Computed values

Crystal	System	Theory	Remark	log10 of the rate constant in s⁻¹ at 700 °C	log10 of the rate constant in s⁻¹ at 900 °C	log10 of the rate constant in s⁻¹ at 1100 °C
clean GaN (10-10)	reaction Mg (adatom) + Ga (top layer) → Mg (top layer) + Ga (adatom) (an adatom's exchange into the top layer), 1.32 nm² surface cell	transition-state theory on HSE06-D3(BJ)//r²SCAN+rVV10	not checked against measurements	9.1	9.7	10.2